First-principles data

| crystal | symmetry | system | functional | remark | result |
|---|---|---|---|---|---|
| gas-phase dissociative electron attachment e⁻ + MgCp(OtBu) → MgCp⁻ + OtBu | - | - | B2GP-PLYP-D3(BJ)//ωB97X-D3(BJ) | not checked against measurements | thermodynamic threshold (T = 0 K) 3.28 eV |
| antipolar Pbca phase of Hf0.5Zr0.5O2 with 3.12% of the cations replaced by La, another 3.12% by Gd and 1.56% of the O atoms removed for charge compensation | - | fully relaxed, single Hf15Zr15LaGdO63 SQS | HSE06 on r2SCAN+rVV10 geometries | not checked against measurements | total energy difference with respect to the polar Pca2_1 polymorph -9.2 meV per formula unit |
| the reaction CH3CH(CH3)OH* → CH3C(CH3)OH* + H* on Ru(0001) precovered with 11.8 F per nm² | - | 1.02 nm² cell | harmonic transition-state theory on rev-vdW-DF2 | this method missed its lab check on clean surfaces' barriers; the barrier may be too high, as the path starts above the reactants' lowest state; the barrier may be too low, as DFT didn't follow the whole path; any barrier to entering the layer is left out; may be too fast, as any rise to the separated fragments isn't counted | base-10 logarithm of the reaction probability per incident gas molecule at 300 °C, if not blocked by the layer -2.4 |
| AlN (aluminum nitride) | - | aluminum vacancy next to a substitutional germanium impurity at the aluminum site, charge 0, spin 1, about C1 symmetry, nucleus: Al with 4 N at 1.87 to 1.91 Å, 4.6 Å from the atom with the most spin | PBEsol on HSE06 geometries | the isotropic part lacks core polarization | ²⁷Al isotropic hyperfine coupling constant -10.8 MHz; ²⁷Al dipolar hyperfine coupling b (A_∥ = a_iso + 2b) 0.45 MHz |
| a-In-Zn-O (cation ratio In:Zn = 2:1) | - | O atom (of a hydroxyl; neighbours In at 2.07 Å (which has 5 O), In at 2.15 Å (6 O); H at 0.989 Å; 0.99 Å from the defect) at interstitial H (charge +1; as a hydroxyl; nearest metals Zn at 2.4 Å, In at 2.6 Å, In at 2.7 Å, In at 2.7 Å and Zn at 3.0 Å) | r2SCAN with a full core hole | such values missed their lab check; a learned potential made the glass; includes a lasting rearrangement of the glass | ΔE_onset (O K-edge XAS, relative to the same atom without the defect) 2.05 eV; ΔE_centroid (O K-edge XAS, relative to the same atom without the defect) 0.91 eV |
| Int-2 in the acidic hydrolytic breaking of the silicon–oxygen bond of SiF3–OSi(OH)3 (cluster model for SiO2) with aqueous H3O⁺ | - | 4 further explicit waters, etchant at 1 mol/L, associative path; at this point: adduct | ωB97M-V/SMD//B3LYP-D4 | - | Si(central)–O(leaving) Wiberg index 0.66; intrinsic atomic orbital partial charge on the central silicon atom 2.02 e; charge of the departing O atom in the intrinsic atomic orbital basis -1.02 e |
| aqueous cleavage of the Ge-Ge bond of Ge(GeH3)(OH)2-GeH3 (a cluster model of germanium) by HF with HCl | - | 1 M pre-complexed etchant, +3 explicit H2O, associative route | r2SCAN-D4/SMD//B3LYP-D4 | this method missed its lab check | complexation free energy at 25 °C (reactant complex minus separated reactants) 1.3 kJ mol⁻¹ |
| the reaction Co(tmeda)Cl2* + AlH3* → Co(tmeda)Cl* + AlH3Cl* on Co(0001) | - | tmeda: tetramethylethylenediamine | r2SCAN+rVV10//rev-vdW-DF2 | this method puts whole depositions too far uphill; a bond is so stretched that an adsorbate may be little more than its pieces; a pose with a barely broken bond is lower | reaction energy with each species adsorbed separately -0.50 eV |
| a-In-Ga-O (cation ratio In:Ga = 3:1) | - | Ga atom (bonded to 5 O; 2.69 Å from the defect) at an O vacancy with one H 3.6 Å away (charge -1; as H on metal; the missing O was bonded to 3 In and 1 Ga; the metals nearest to the vacant site are Ga at 1.3 Å, In at 1.7 Å, In at 2.6 Å, In at 2.6 Å and In at 3.7 Å) | HSE06 on r2SCAN geometries | such values missed their lab check; a learned potential made the glass; metals trap two of the electrons, and in HSE06 such forms are almost never as stable as charge +1; the sign means little, as η is near 1 | ⁷¹Ga C_Q 16.2 MHz |
| MgO (magnesium oxide) | - | substitutional silver impurity at the magnesium site, overall spin moment 1 μB when the defect charge is +2, 2 μB when it is +1 | r2SCAN meta-GGA | one charge would lose its carrier to a band | ΔQ (+2/+1) 1.15 amu^½ Å; maximum displacement of any atom between the q = +2 and q = +1 geometries 0.11 Å |
| the reactant complex of the gas-phase protolysis Ta(CH3)3Cl2 + HCOOH → Ta(HCOO)(CH3)3Cl + HCl | - | singlet | ωB97X-D3(BJ) | - | hydrogen–chlorine distance for the bond that the reaction forms 2.14 Å; Mayer bond order for the hydrogen–chlorine bond established in the course of the reaction 0.12 |
| indium- and lanthanum-codoped wurtzite AlN, with 16.7% and 16.7% of cation sites occupied, respectively | - | fully relaxed, single Al32In8La8N48 SQS | DFT (PBEsol) | the same calculation in r2SCAN+rVV10 missed its lab check | electromechanical coupling coefficient k_t² 4.6 % |
| TiN (titanium nitride) | #225 | ordered substitutional alloy with O occupying 1/8 of the N sites, neutral Ti8N7O cell of symmetry Fm-3m, in tension along [100], other stresses relaxed | r2SCAN meta-GGA | - | true stress σ at a tensile strain of 12.5% 29.7 GPa; true stress σ at a tensile strain of 15% 29.4 GPa; true stress σ at a tensile strain of 17.5% 28.4 GPa |
| polar tetragonal (P4mm) PbZr0.5Ti0.5O3(001) slab between the (001) faces of two short-circuited vanadium electrodes | - | 16 cation planes thick, ending in (Zr,Ti)O2 below and PbO above, ordered alloy, bcc V strained to fit the film, single domain | r2SCAN+rVV10 | not checked against measurements; the electrode is strained by up to 5.3%; a band edge is near the Fermi level in r2SCAN+rVV10, so carriers may spill into the film; an interface reacted; carriers spilled into the film in r2SCAN+rVV10, so barriers and fields reflect a pinned band edge, not the interface; such voltages were far off in lab checks, mostly with the wrong sign | V_bi at D = 0 (top electron barrier minus bottom) 1.10 V |
| near-interface O dangling bond bonded to three Hf for a-HfO2 on 1L-WS2 | - | 1.8 Å into the amorphous HfO2 from interface 1, total charge 0, reaction: O-H + H′2 → O-H′ + HH′ | HISS | one path at one site in one model; an end point may not be fully relaxed; more than one step, with one saddle converged; the path dips below its start; not checked against measurements | energy barrier from the initial state to the transition state 1.13 eV |
| α-alumina | #167 | substitutional zinc impurity at the aluminum site next to a substitutional carbon impurity at the oxygen site, ground-state structure at each charge state q | r2SCAN meta-GGA | not checked against measurements | Ω_rel for q = +1 with E_F at the valence-band maximum 9.0 Å³; defect relaxation volume in charge state +1 at E_F = E_CBM 16.9 Å³; dE_f/dε_∥ ((001) biaxial strain, tension positive, charge state +1, E_F = E_VBM) -228 meV/%; dE_f/dε for uniaxial stress ∥ [100] (ε > 0 in tension, q = +1, E_F = E_VBM, min. over orientations) -194 meV/%; max. dE_f/dε over orientations (uniaxial stress ∥ [100], tensile ε > 0, q = +1, E_F = E_VBM) -2 meV/% |
| Ni2Si (dinickel silicide) | #62 | migration of the titanium interstitial, short axis b, intermediate axis a, long axis c | r2SCAN meta-GGA | - | QTAIM (Bader) net atomic charge of Ti at the saddle point 1.33 e; μ(Ti) at the transition state 0 μB; transition-state relaxation volume 26.2 Å³; minimum Ti-Ni distance at the transition state 2.17 Å; minimum Ti-Si distance at the transition state 2.34 Å |
| amorphous hydrogenated silicon carbide (a-SiC:H) containing 42 at.% hydrogen (Si40C44H60 model) | - | reaction Si-Si + H2S → Si-SH + H-Si of one molecule with one Si-Si bond, at one 2.39 Å bond picked as typical, with the attacked Si bonded to 1 H, 2 C and 1 Si, and the leaving Si to 2 C and 2 Si at angles of 95°, 115° and 130° to the bond, in the product | r2SCAN+rVV10 | the glass is a bond-switching model | distance between the attacked and leaving Si atoms 3.62 Å; distance between the attacked Si and the S of the molecule 2.12 Å; distance of the transferred hydrogen atom from the molecule's sulfur atom 2.32 Å; Si(leaving)–H(transferred) distance 1.48 Å |
| ZrSi2 | Cmcm | free-standing 1.19 nm thick (110) film, 20 atomic layers, both faces Si-terminated and cut 0.37 Å above the next Si layer, 300 K, current along [1-10] | r2SCAN meta-GGA | not checked against measurements | width-normalized ballistic conductance at ΔE_F = -0.2 eV 3.40 G₀/nm; width-normalized ballistic conductance at ΔE_F = -0.1 eV 3.27 G₀/nm; width-normalized ballistic conductance at ΔE_F = +0.1 eV 3.72 G₀/nm; width-normalized ballistic conductance at ΔE_F = +0.2 eV 3.65 G₀/nm |
| substitutional Si–S vacancy complex, with Si at the Mo site, in freestanding monolayer 2H-MoS2 | - | - | HSE06 hybrid DFT | not checked against measurements | E_b (isolated defects minus complex) for neutral defects 2.03 eV |
| GaF3(01-12) with one added GaF3 unit | - | reaction Ga* + 3 F* + CH3OH(g) → GaF2(OCH3)(g) + HF(g) at the added Ga atom (originally bonded to 6 F), 2.01 nm² cell | rev-vdW-DF2//r2SCAN+rVV10 | r2SCAN+rVV10 missed its lab check on which materials etch | net reaction energy per atom removed 2.33 eV |
| a-In-Ga-O (cation ratio In:Ga = 1:2) | - | O atom (neighbours Ga at 1.80 Å (which has 4 O), Ga at 1.85 Å (4 O), In at 2.39 Å (6 O)), non-defective cell, melt-quench realization 6, spectrum broadened by 1 eV, photon energies calibrated using the experimental ZnO peak | LAK with a full core hole on r2SCAN geometries | not checked against measurements; a learned potential made the glass | peak absorption cross section at the oxygen K edge (1st peak out of 3) 1.41 Mb; peak absorption cross section at the oxygen K edge (2nd peak out of 3) 0.58 Mb; oxygen K-edge X-ray absorption cross section at peak 3 of 3 0.34 Mb |
| α-cristobalite SiO2(101) surface with 4.9 single silanol groups per nm² | - | C atom (in CHCuO2; bonded to H, 2 O and Cu) of the adsorbed product of the step O-Cu(hfac)* + HCOOH → O-Cu(O2CH)* + Hhfac (earlier: Cu(hfac)2 binds at O-H and loses hfac as Hhfac), adsorbed at an areal density of 0.61/nm² | PBEsol ΔSCF on r2SCAN+rVV10 geometries | its lab check passed, but had no case like this; the product may have lower forms; less sure, as electrons probably drifted into a level that the hole pulls down | BE(C 1s) relative to E_vac of the surface prior to adsorption (single-line experimental calibration) 294.28 eV |
| RhAl (rhodium aluminide) | #221 | vacancy-assisted chromium migration, substituting for Al, as a complex with a vacant Al site | RPBE on r2SCAN geometries | not checked against measurements | solute–vacancy binding energy (positive = attractive) -0.05 eV |
| tetragonal strontium titanate | - | substitutional vanadium impurity at the titanium site, charge -1, spin 1, about C1 symmetry, nucleus: Ti with 6 O at 1.84 to 2.04 Å, 3.85 Å from the atom with the most spin | r2SCAN on HSE06 geometries | hardly checked against measurements for such a metal; some of the distortion may be the host's own; in a test radical the isotropic part was over 25% off the all-electron value | ⁴⁷Ti isotropic hyperfine coupling constant 0.89 MHz; A_dip(⁴⁷Ti) (A∥ = A_iso + 2A_dip) -0.24 MHz |
| amorphous In-Ga-Zn oxide (In:Ga:Zn = 2:1:1) | - | random atom, defect-free | r2SCAN ΔSCF | not checked against measurements; a learned potential made the glass | mean O 1s binding energy of the 5 sites bound to 1 In, 1 Ga and 1 Zn minus that of all O atoms in the defect-free film -0.08 eV; Zn 2p BE shift vs. the defect-free film's Zn mean (average of 16 sites) -0.16 eV; Zn 2p BE shift vs. the defect-free film's Zn mean (lowest of 16 sites) -0.57 eV; Zn 2p chemical shift with respect to the average Zn 2p binding energy in the defect-free film, highest of 16 sites 0.45 eV; 1σ of the Zn 2p CLS (N = 16 sites) 0.29 eV |
| C on Si's site near the interface of nitrided SiO2 on 4H-SiC(11-20) | - | 0.9 Å into the 4H-SiC from interface 1, at a site bonded to 1 C + 2 N + 1 O | r2SCAN meta-GGA | one site in one model; shallow levels aren't counted | equilibrium defect charge for any Fermi-level position in the band gap of 4H-SiC 0.00 e |
| reaction Mo(PhMe)2* → Mo(PhMe)* + PhMe* on Mo(110) precovered with 1.1 PhMe per nm² | - | surface cell area 1.75 nm² | optB88-vdW//rev-vdW-DF2 | the same calculation in rev-vdW-DF2 missed its lab check on clean surfaces' barriers; the barrier may be far too high, as the path may not begin at the reactant's lowest pose; the path may rise further; only an estimate, as no saddle converged | forward activation barrier from the adsorbed reactant 1.05 eV |
| a-Ga-Zn-O (cation ratio Ga:Zn = 1:1) | - | Ga atom (with a share of the trapped electrons; neighbours O at 1.93, 1.93 and 1.96 Å; nearest metal Zn at 2.38 Å; 4.32 Å from the defect) at interstitial H (charge -1; as a hydroxyl; nearest metals Ga at 2.3 Å, Zn at 2.4 Å, Zn at 2.6 Å, Zn at 2.7 Å and Zn at 2.9 Å) | r2SCAN meta-GGA | such values missed their lab check; a learned potential made the glass; metals trap two of the electrons | ⁷¹Ga C_Q -25.5 MHz; asymmetry parameter of the nuclear quadrupole interaction 0.72 |
| Gd-substituted polar orthorhombic HfO2 with Gd on 6.25% of cation sites and 1.56% of the O sites vacant to compensate it | - | biaxially strained (0%) (111) film, single Hf30Gd2O63 SQS, coherent polarization reversal through the tetragonal structure | r2SCAN meta-GGA | not checked against measurements; the tetragonal structure is distorted | energy barrier for polarization reversal 58.1 meV per formula unit; energy of the switched state relative to the initial state, with the dopant sites unchanged 23.3 meV per formula unit; spontaneous polarisation along c, taken as half the switched charge 47.3 μC/cm2 |
| deposition reaction TiF4 + 3 Si2H6 → TiSi2 + SiF4 + 3 H2 + 3 SiH4 (solid TiSi2, all other species gaseous) | - | - | optB88-vdW//rev-vdW-DF2 | this method missed its lab check, putting depositions too far uphill | reaction energy without zero-point or thermal corrections -1.46 eV; Gibbs free energy change at 200 °C for gaseous reactants and products each at 1 bar -2.73 eV; Gibbs free energy change at 300 °C for gaseous reactants and products each at 1 bar -2.96 eV; Gibbs free energy change at 400 °C for gaseous reactants and products each at 1 bar -3.20 eV |
| non-crystalline Ta3N5 | - | one triplet O2 molecule, at the minimum-energy site of one simulation cell, centre 2.32 Å from the closest atom of the guest-free glass, closest contact O···Ta = 2.23 Å | PBE0-D3(BJ) on r2SCAN+rVV10 geometries | not checked against measurements; a learned potential made the glass; bonds of the glass change; the search can miss sites where the gas takes an electron or reacts; for the intact gas, which may also react with the glass; the gas is partly an ion, which semilocal DFT favours; some of the gas's spin passes to the glass | solution energy E_sol (gas-phase reference, negative = bound) 0.51 eV |